DFT results

the gas-phase reaction Ni(dmap)2 + H2 → NiH(dmap) + Hdmap, dmap: 1-dimethylamino-2-propoxo by ωB97M(2)//PBE0-D3(BJ) (remark: not checked against measurements; far from the other functionals; a ground state's spin is unsure) => reaction enthalpy at 298 K 215.9 kJ/mol
gas-phase abstraction from VCl$_{4}$ by atomic hydrogen to form VCl$_{3}$ and HCl by PW6B95-D3(BJ)//ωB97X-D3(BJ) (remark: the same calculation in ωB97M-V missed its lab check on transition metals' reaction enthalpies) => reaction enthalpy at 298 K -144.1 kJ/mol
gas-phase reaction CH3C(CH2)OH → CH2C(CH2)OH + H by ωB97M(2)//PBE0-D3(BJ) (remark: not checked against measurements) => reaction enthalpy at 298 K 381.2 kJ/mol
vapor-phase ligand metathesis of AlF$_{3}$ with Zn(C$_{2}$H$_{5}$)$_{2}$ giving Al(C$_{2}$H$_{5}$)F$_{2}$ and Zn(C$_{2}$H$_{5}$)F by ωB97M-V//ωB97X-D3(BJ) (remark: not checked against measurements) => reaction enthalpy at 298 K 47.9 kJ/mol, Gibbs energy of reaction at 100 °C and 1 bar 43.3 kJ/mol, Gibbs energy of reaction at 200 °C and 1 bar 42.0 kJ/mol, Gibbs energy of reaction at 300 °C and 1 bar 40.7 kJ/mol, Gibbs energy of reaction at 400 °C and 1 bar 39.3 kJ/mol
gas-phase reaction MoO2Br2 + SiH3OH → MoO2(OSiH3)Br + HBr, second reactant: a molecular model of a lone silanol, in its smallest model; surface modeled: silica by CCSD(T)//ωB97X-D3(BJ) (remark: not checked against measurements) => reaction enthalpy at 298 K 7.1 kJ/mol
gas-phase reaction Si(CH3)3(OCH3) + Si(OH)(NH2)3 → Si(CH3)3(OSi(NH2)3) + CH3OH, second reactant: a molecular model of a silanol on nitride; surface modeled: silicon nitride by PW6B95-D3(BJ)//ωB97X-D3(BJ) (remark: not checked against measurements) => reaction enthalpy at 298 K -21.5 kJ/mol
gas-phase reaction Rh(MeCp)(chd) → Rh(cyclo[CH2CHCHCHCHCH]) + cyclo[C(CH3)CHCH2CHCH], chd: 1,3-cyclohexadiene by optB88-vdW//PBE0-D3(BJ) (remark: not checked against measurements; a ground state's spin is unsure) => reaction enthalpy at 298 K 325.9 kJ/mol
gas-phase reaction Rh(CH2CHCHCH2)Cp → Rh(CH2CHCHCH2) + Cp by optB88-vdW//PBE0-D3(BJ) (remark: not checked against measurements) => reaction enthalpy at 298 K 420.3 kJ/mol
gas-phase ligand exchange Ni(CH2CHCH2)Cp + Al(CH3)3 → Ni(CH2CHCH2)(CH3) + Al(CH3)2Cp by PW6B95-D3(BJ)//ωB97X-D3(BJ) (remark: not checked against measurements) => reaction enthalpy at 298 K 130.6 kJ/mol
the gas-phase reaction Al(N(CH3)2)2(CH3O) → AlH(N(CH3)2)(CH3O) + CH3NCH2 by RPBE//PBE0-D3(BJ) (remark: not checked against measurements) => reaction enthalpy at 298 K 115.1 kJ/mol
gas-phase reaction WCl5 + H2 → WHCl4 + HCl by r²SCAN-D4//PBE0-D3(BJ) (remark: not checked against measurements; spin-orbit coupling is treated only roughly) => reaction enthalpy at 298 K 89.9 kJ/mol
gas-phase reaction Ga(NiPr2)3 → GaH(NiPr2)2 + iPrN=CMe2 by r²SCAN-D4//PBE0-D3(BJ) (remark: not checked against measurements) => reaction enthalpy at 298 K 75.5 kJ/mol
the gas-phase reaction Ir(thd)(CO)2 + H2 → IrH(CO)2 + Hthd, thd: 2,2,6,6-tetramethyl-3,5-heptanedionato by CCSD(T)//PBE0-D3(BJ) (remark: not checked against measurements) => reaction enthalpy at 298 K 193.7 kJ/mol
homogeneous gas reaction in which B(CH₃)₃ and AlCl₃ swap ligands to yield BCl(CH₃)₂ and Al(CH₃)Cl₂ by CCSD(T)//ωB97X-D3(BJ) (remark: not checked against measurements) => reaction enthalpy at 298 K 43.3 kJ/mol
gas-phase reaction Ba(NEt2)2 → Ba(NHEt)(NEt2) + C2H4 by r²SCAN-D4//PBE0-D3(BJ) (remark: not checked against measurements) => reaction enthalpy at 298 K 86.0 kJ/mol
gas-phase reaction HfCp2Cl2 + B(OH)(OSiH3)2 → Hf(OB(OSiH3)2)CpCl2 + CpH, second reactant: a molecular model of boron's hydroxyl; surface modeled: silica by PBE0-D3(BJ)//ωB97X-D3(BJ) (remark: not checked against measurements) => reaction enthalpy at 298 K 0.2 kJ/mol